Simulation summary

According to HSE06, rhombohedral Bi2Cs5Cu [R-3m, #166] has a cell volume per atom of 47.7 Å³ per atom.